DFT results

Within rev-vdW-DF2, tetragonal ordered HfTe0.25Se0.75 [I4mm, no. 107] (remark: doubtful: it includes the strain energy of another functional's geometry) is found to have a ΔE_mix vs. P4/nmm HfTe and P4/nmm HfSe of 6.880 meV atom⁻¹.